AcRhH6 (R-3m), Ni substituting for Rh, 1 in 4 by BLYP (remark: doubtful: it includes the strain energy of another functional's geometry) -> substitution energy 1.63 eV
Nb3Te4 (No. 176), indium atom occupying a niobium lattice site (In_Nb), substituted fraction x = 1/18 by PET-OMat-S (machine-learned potential) -> substitution energy 2.09 eV
Ti8SnGeN4O2 (Imm2) by OFR2 (remark: doubtful: it includes the strain energy of another functional's geometry) -> formation enthalpy -1.76 eV per atom
AuRbS2 (No. 127) by r²SCAN+rVV10 -> calculated band gap 1.33 eV
Sn5BaTe6(010) surface (No. 12), t_film = 13.6 Å by rev-vdW-DF2 (remark: doubtful: it includes the strain energy of another functional's geometry) -> γ_surf 0.42 J m⁻²
NiFe7 (No. 123), cobalt atom occupying a nickel lattice site (Co_Ni), substituted fraction x = 1/4 by GGA-PBEsol (remark: doubtful) -> DOS within ~0.4 eV of EF 1.363 states/eV per atom, DOS spin polarization near EF 8.72 %, total magnetic moment per cell 25.72 μB, highest spin moment of any atom 1.719 μB
AgZr2Hf(110) surface (No. 123), t_film = 4.4 Å by HSE12s -> calculated band gap 0.00 eV
1T-NbSe2 (P-3m1), Re substituting for Nb, 1 in 9 by r²SCAN+rVV10 -> substitution energy 1.68 eV
Ga3Al2P3Sb2 (R3m), S substituting for Sb (next to 4 Ga), 1 in 8 by MS-PBEl (remark: doubtful: it includes the strain energy of another functional's geometry) -> substitution energy -0.13 eV
Sn3NbS7Se (No. 156), gallium atom occupying a tin lattice site (Ga_Sn) (site 3 of 3), substituted fraction x = 1/9 by TM -> DOS within ~0.4 eV of EF 0.389 states/eV per atom
AlZn7Sr2 (No. 115) by GGA-PBEsol (remark: doubtful: it relaxed to a cell whose proportions differ from the given one's by over 8%) -> DOS within ~0.4 eV of EF 0.474 states/eV per atom
ordered PtSe1.5Te0.5 (No. 10), bismuth atom occupying a tellurium lattice site (Bi_Te), substituted fraction x = 1/4 by HISS -> DOS within ~0.4 eV of EF 0.126 states/eV per atom
Sn3U (No. 123), neutral tin vacancy defect (Vac_Sn) (site 1 of 2), in the uranium-rich limit, using a cell of 32 atoms by GGA-PBEsol -> ΔEf 1.20 eV
ordered Hf0.5Zr0.5N (No. 59) by MACE-MPA-0 (machine-learned potential) -> V/N 11.9 Å³/atom
FeIn7P8 (No. 42), two solute atoms near each other by OFR2 -> calculated energy gap between occupied and unoccupied states 0.137 eV
KH3Cu2Se2O10 (C2/m), neutral Cu vacancy, 36-atom cell by HSE06 hybrid DFT -> calculated energy gap between occupied and unoccupied states 1.480 eV, total magnetic moment per cell 1 μB, highest spin moment of any atom 0.793 μB
Rb4GaI5 (I4) by WC -> calculated band gap 3.34 eV
Mg3S2Se(010) surface (No. 9), t_film = 6.1 Å by HSE06 hybrid DFT -> calculated band gap 3.75 eV
WVGeSi3 (No. 38), neutral germanium on the silicon site (Ge_Si) (next to 3 Ge, 2 Si, 2 V and 3 W), 36 atoms per supercell, pure elements as reference by GGA-PBEsol -> ΔEf 0.61 eV
ScZr4In (C2/m), Hf substituting for Sc, 1 in 6 by r2SCAN meta-GGA -> lattice constant a 4.440 angstrom, b 14.27 angstrom, unit cell dimension c 4.340 angstrom, doped-site bond distance d_avg, averaged over the 12 nearest neighbours 3.192 angstrom, per-atom volume change ΔV/V0 -0.483 %
Nb3WS8 (Cm), Sc substituting for Nb (site 2 of 3), 1 in 9 by rVV10 -> DOS within ~0.4 eV of EF 0.514 states/eV per atom
VPdTe4, Fe substituting for V in a sheet, 1 in 6 by GGA-PBEsol -> lattice constant a 3.650 angstrom, b 6.256 angstrom, out-of-plane distance between the outermost atoms 3.872 angstrom, doped-site bond distance d_avg, averaged over the 6 nearest neighbours 2.529 angstrom, relative change in area per atom 1.787 %
V4Mn7TiZr4 (No. 107) by MACE-MPA-0 (machine-learned potential) -> bulk modulus B0 122 GPa
SnPb3Se4 (No. 31), neutral tin on the selenium site (Sn_Se) (site 2 of 3), 32 atoms per supercell, pure elements as reference by BEEF-vdW (remark: doubtful: it includes the strain energy of another functional's geometry) -> ΔEf 2.26 eV